When ScIn2S4Br (space group C2/m) is calculated with PET-MAD-S 1.6 (machine-learned potential) (remark: without LO-TO splitting), the highest Γ-point phonon frequency is 316 cm-1.
We ran PBEsol on tetragonal Tl2SbBi (space group I-42d) (remark: without LO-TO splitting) and found that its highest Γ-point phonon frequency is 141 cm-1.
When hexagonal Ta3C2P (space group P6_3/mmc) (in the unit cell of Zr3C2P) is calculated with N12, the DOS within ~0.4 eV of EF is 0.480 states/eV per atom.
We ran PET-MAD-S 1.6 (machine-learned potential) on rhombohedral LuCuSe2 (space group R-3m) (remark: without LO-TO splitting) and found that its highest Γ-point phonon frequency is 303 cm-1.
When tetragonal Zr2InAl (space group P4/mmm) is calculated with r2SCAN, the phonon-limited basal-plane resistivity at 300 K is 15.54 μΩ cm, the phonon-limited electrical resistivity ρc at 300 K is 61.73 μΩ cm, the electron-phonon coupling constant λ is 0.394 and the mean free path of electrons at 300 K is 6.920 nm.
When monoclinic K2PbHfTe4 (space group P2/m) (at p = 1.5 GPa) is calculated with r2SCAN, the minimum optical phonon frequency ω_min at the Γ point (imaginary modes negative) is 39.07 cm-1.
When trigonal Ti5Mo (space group P-3m1) is calculated with r2SCAN, the density is 5.594 g/cm^3, the average nearest-neighbor distance is 2.732 Å, the cell length a is 4.512 Å, the cell length c is 5.645 Å and the average Ti-site bond length (first coordination sphere) is 2.939 Å.
We ran PET-MAD-S 1.6+D3(BJ) (machine-learned potential) on orthorhombic Mg3V2O8 (space group Cmce) (under biaxial strain of +1% in the (001) plane, other dimensions fixed) and found that its elastic strain energy is 1.824 meV atom⁻¹ and its avg. in-plane stress (+ = tension) is 2.621 GPa.
We ran PET-OMAD-S+D3(BJ) (machine-learned potential) on XeF2 (space group I4/mmm) (at 2 GPa) and found that its volume per atom is 18.5 A^3/atom.
We ran r2SCAN on tetragonal GeSiCSn (space group P-4m2) and found that its DOS within ~0.2 eV of EF is 0.186 states/eV per atom.
We ran HSE06 on Sr2CaZn2P4 (space group C2/m) and found that its harmonic mean of the directional hole effective masses is 0.352 m_0 and its ΔE_mix vs. C2/m Sr3Zn2P4 and C2/m Ca3Zn2P4 is -10.63 meV atom⁻¹.
We ran LDA on monoclinic MnRuP4 (space group P2/m) and found that its magnetic moment is 0.16 μB/atom.